| formula | space group | system | method | magnetic moment of V at the transition state [μ_B] |
|---|---|---|---|---|
| CuAl2 | I4/mcm | V migration by the vacancy mechanism, on Al's site, paired with a vacancy of Al | optB86b-vdW on r2SCAN geometries | 1.90 |